Computed values

## Sc4InN5 [I4/m, tetragonal]
r2SCAN meta-GGA results
C13: 123.0 GPa
C33: 374.3 GPa
C44: 163.2 GPa
ν_VRH: 0.214
longitudinal wave speed c_L in a polycrystal: 8.793 km s⁻¹
aggregate shear-wave velocity V_S: 5.303 km s⁻¹

## CuAgCl2 [P-4m2, tetragonal]
GGA-PBEsol results
C13: 50.30 GPa
C33: 67.20 GPa
C44: 4.07 GPa
ν_VRH: 0.453
longitudinal wave speed c_L in a polycrystal: 3.377 km s⁻¹
aggregate shear-wave velocity V_S: 0.986 km s⁻¹

## NbPtCu [P-6m2, hexagonal]
HSE06 hybrid DFT results
C13: 99.47 GPa
C33: 471.1 GPa
C44: 44.24 GPa
ν_VRH: 0.348
longitudinal wave speed c_L in a polycrystal: 4.938 km s⁻¹
aggregate shear-wave velocity V_S: 2.384 km s⁻¹

## Rb2MgCdAs2 [P-4m2, tetragonal]
GGA-PBEsol results
C13: 14.32 GPa
C33: 33.19 GPa
C44: 12.00 GPa
ν_VRH: 0.232
longitudinal wave speed c_L in a polycrystal: 3.268 km s⁻¹
aggregate shear-wave velocity V_S: 1.931 km s⁻¹

## W2RuN [P-6m2, hexagonal]
GGA-PBEsol results
C13: 232.4 GPa
C33: 697.1 GPa
C44: 183.5 GPa
polarization-averaged intraband plasma energy: 4.955 eV
Drude ħω_p (ab-plane component): 5.142 eV
Drude plasma frequency for light polarized along c: 4.557 eV

## scheelite-type yttrium arsenate
DFT-LDA results
C13: 109.9 GPa
C33: 252.0 GPa
C44: 76.78 GPa
ν_VRH: 0.297
longitudinal wave speed c_L in a polycrystal: 7.054 km s⁻¹
aggregate shear-wave velocity V_S: 3.792 km s⁻¹

## MgZr2Ge [P4/mmm, tetragonal]
GGA-PBEsol results
C13: 80.50 GPa
C33: 132.3 GPa
C44: 82.60 GPa
polarization-averaged intraband plasma energy: 4.739 eV
Drude ħω_p (ab-plane component): 4.912 eV
Drude plasma frequency for light polarized along c: 4.373 eV

## Ti2AgAl3 [R-3m]
GGA-PBEsol results
C13: 67.47 GPa
C33: 258.0 GPa
C44: 82.93 GPa
maximum local spin moment: 0.254 Bohr magnetons
ν_VRH: 0.218
longitudinal wave speed c_L in a polycrystal: 6.906 km s⁻¹

## TiSiC2 [R3m, rhombohedral]
GGA-PBEsol results
C13: 101.6 GPa
C33: 372.0 GPa
C44: 24.10 GPa
ν_VRH: 0.347

## Rh2CuAl [P4/mmm, tetragonal]
HSE06 hybrid DFT results
C13: 171.4 GPa
C33: 284.3 GPa
C44: 126.3 GPa
ν_VRH: 0.317
longitudinal wave speed c_L in a polycrystal: 5.837 km s⁻¹
aggregate shear-wave velocity V_S: 3.019 km s⁻¹

## CoPt5 [P4/mmm, tetragonal]
GGA-PBEsol results
C13: 218.8 GPa
C33: 353.5 GPa
C44: 86.62 GPa
maximum local spin moment: 1.974 Bohr magnetons
ν_VRH: 0.358
longitudinal wave speed c_L in a polycrystal: 4.419 km s⁻¹

## Ca2Ag [I4/mmm, tetragonal]
GGA-PBEsol results
C13: 20.16 GPa
C33: 41.86 GPa
C44: 16.79 GPa
polarization-averaged intraband plasma energy: 4.694 eV
Drude ħω_p (ab-plane component): 4.646 eV
Drude plasma frequency for light polarized along c: 4.789 eV